[GGA-PBEsol] gadolinium scandate (Pnma, No. 62) (remark: this method missed its lab check; 4f levels left out): calculated band gap = 4.49 eV
[HSE06 on r²SCAN+rVV10 geometries] (La, Gd)-codoped ZrO2 in the antipolar Pbca structure (6.25% and 6.25% cation substitution, respectively, with compensating vacancies at 3.12% of O sites), stress-free, one quasi-random Zr28La2Gd2O62 cell (remark: not checked against measurements; 4f levels left out): calculated band gap (counting any defect levels) = 5.38 eV